Calculated properties

YSbI<sub>6</sub> (R3), two-dimensional crystal, number of layers: 2; r2SCAN+D3(BJ); average nearest-neighbor distance ⟨d<sub>NN</sub>⟩ 3.027 Å; thickness between the outermost atoms 10.45 Å; average layer spacing d<sub>avg</sub> 6.944 Å